First-principles data

According to r²SCANh, Cu16Zn7GeSi8Te16S16 [P2, #3] has a theoretical E_gap with SO coupling of 1.56 eV, a crystal density of 5.08 g/cm^3 and a signed distance to the hull of all other phases (positive above) of 63 meV/atom.
At the r²SCANh level, PbZn16Sn7O32 [C2/m, #12] shows a theoretical E_gap with SO coupling of 2.33 eV, a crystal density of 6.66 g/cm^3 and a signed distance to the hull of all other phases (positive above) of 20 meV/atom.
According to HSE06, Rb9Ca5GaBr10F10 [I4] has a theoretical E_gap with SO coupling of 4.92 eV.
At the r²SCANh level, Cd15SnGe16N32 [P1, #1] shows a theoretical E_gap with SO coupling of 0.86 eV and a crystal density of 6.77 g/cm^3.
At the HSE06 level, YAl15N16 [P-42m] shows a theoretical E_gap with SO coupling of 3.90 eV.
According to HSE06, Mg6NbSb2N9 [C2/m, #12] has a theoretical E_gap with SO coupling of 2.76 eV.
According to HSE06, Ag3Be6O6(BO3) [P-62m, #189] has a theoretical E_gap with SO coupling of 3.17 eV, a crystal density of 5.17 g/cm^3 and a signed distance to the hull of all other phases (positive above) of 155 meV/atom.
At the HSE06 level, Ni3CrO4(SeO4)2 [P-1, #2] shows a theoretical E_gap with SO coupling of 3.41 eV.
At the HSE06 level, Sr4GaSn11O16 [P1, #1] shows a theoretical E_gap with SO coupling of 1.39 eV, a crystal density of 5.54 g/cm^3 and a signed distance to the hull of all other phases (positive above) of 123 meV/atom.
According to r²SCANh, ordered In0.25Ga1.75O3 [P-1, #2] has a theoretical E_gap with SO coupling of 3.78 eV, a crystal density of 6.09 g/cm^3 and a signed distance to the hull of all other phases (positive above) of 7 meV/atom.
At the HSE06 level, Bi2Sc3SbO12 [P2/c, #13] shows a theoretical E_gap with SO coupling of 2.96 eV.
At the HSE06 level, La8Pd9Se12 [I-42d] shows a theoretical E_gap with SO coupling of 1.92 eV.
At the HSE06 level, AgPb2Nb3O10 [P3m1, #156] shows a theoretical E_gap with SO coupling of 1.64 eV.
At the r²SCANh level, Ga11Al12Ge2As23 [P3m1, #156] shows a theoretical E_gap with SO coupling of 0.76 eV, a crystal density of 4.50 g/cm^3 and a signed distance to the hull of all other phases (positive above) of 37 meV/atom.
According to HSE06, NiIn6Hf(BO3)8 [R-3, #148] has a theoretical E_gap with SO coupling of 4.83 eV.
According to HSE06, La12BiMg3Al5Se27 [P3, #143] has a theoretical E_gap with SO coupling of 1.46 eV.